DFT results

We ran mBEEF on a Sr-on-Ba substitution (Sr_Ba) (site 1 of 2) in six-layer hexagonal barium ruthenate (substitution level 1/6) and found that its average DOS within approximately ±0.4 eV of the Fermi level is 0.635 states/eV per atom.
We ran DFT-r2SCAN on a Ge-on-Ga substitution (Ge_Ga) in trigonal CGaNSc3 in P-3m1 (substitution level 1/6) (remark: doubtful: the k-mesh, or the interpolation on it, may be too coarse) and found that its c-axis lattice parameter is 19.72 Å and its volume change per atom is -0.263 %.
We ran HSE06+D3(BJ) on a vanadium-on-Nb substitution (site 1 of 2) in hexagonal niobium diselenide in P63/mmc (substitution level 1/12) and found that its average DOS within approximately ±0.4 eV of the Fermi level is 0.347 states/eV per atom, its spin polarisation near the Fermi level is -30.46 %, its total magnetization of the cell is 2.843 μB and its largest atomic spin magnetic moment is 1.914 μB.
When orthorhombic Hf3Ti2In intermetallic in Cmmm is calculated with DFT-PBEsol, the lowest optical-branch frequency at the BZ center (negative for an imaginary mode) is 97.26 cm^-1.